According to DFT-HSE06, CuAg3Sb4S8 (Pm) has a mean distance from Cu to its 4 nearest neighbours of 2.354 Å and a mean distance from Ag to its 4 nearest neighbours of 2.579 Å. At the rev-vdW-DF2 level, MnCuSn2S6 (Pm) shows a mean distance from Cu to its 4 nearest neighbours of 2.357 Å and a mean distance from Mn to its 4 nearest neighbours of 2.398 Å. According to DFT-HSE06, Cu3AgCd2Ge2Se4Te4 (P1) has a mean distance from Cu to its 4 nearest neighbours of 2.526 Å. According to DFT-r2SCAN, Cu3AgP4Se4 (Pm) has a mean distance from Cu to its 4 nearest neighbours of 2.365 Å and a mean distance from Ag to its 4 nearest neighbours of 2.565 Å.